* Sc4PdIn3 in P4/mmm, tungsten replacing scandium (W_{Sc}) (12-fold site), 25% W: WC density of states within about 0.4 eV of the Fermi energy 0.997 states/eV per atom
* ZrSn2S5Se in Cm: DFT (r2SCAN) (remark: doubtful) harmonic mean of the directional hole effective masses 0.414 m₀
* Ti8Al in I4/mmm, (001) surface, 3.9 Å film: HSE03 calculated VBM–CBM gap 0.00 eV
* (010) Nb5V surface in C2/m, 20.4 Å film: DFT (PBEsol) density of states within about 0.2 eV of the Fermi energy 1.443 states/eV per atom